According to r2SCAN on r2SCAN+rVV10 geometries, Mo-site-doped 2H-MoS₂ (P63/mmc) with an atomic ratio Ta/(Mo + Ta) of 3.12% (5.8×10²⁰ cm⁻³) (layered bulk, neutral dopants in a periodic supercell, undoped r2SCAN+rVV10 lattice parameters, without SOC) (remark: not checked against measurements) has a Fermi level below the valence band edge (undoped host with as many holes in jellium) of 0.320 eV.
According to TASK on r2SCAN geometries, the F-43m InSb host with mercury incorporated at 3.12% of the indium lattice positions (4.5×10²⁰ cm⁻³) (regular array of uncharged dopant atoms, r2SCAN+rVV10-optimized cell of the undoped host, spin-orbit effects omitted) (remark: not checked against measurements) has a Fermi level below the valence band edge (undoped host with as many holes in jellium) of 0.210 eV.
At the HSE06 on r2SCAN geometries level, P-4m2 InAlP₂ doped with 6.8×10^20 cm^-3 C on P sites (3.12% substitution) (chemically ordered alloy, periodic neutral impurities, r2SCAN lattice of the undoped host, spin-orbit coupling neglected) (remark: not checked against measurements) shows a Fermi level below the valence band edge (undoped host with as many holes in rigid bands) of 0.219 eV and a density of states at the Fermi level (undoped host with as many holes in rigid bands) of 6.5e+21 per eV per cm³.
At the r2SCAN meta-GGA level, InSb (F-43m) with C on 6.25% of the Sb sites (9.0×10²⁰ cm⁻³) (periodic array of neutral dopants, at the undoped r2SCAN+rVV10 lattice, no spin-orbit coupling) (remark: not checked against measurements) shows a Fermi level below the valence band edge (undoped host with as many holes in rigid bands) of 0.307 eV and a density of states at the Fermi level (undoped host with as many holes in rigid bands) of 4.8e+21 per eV per cm³.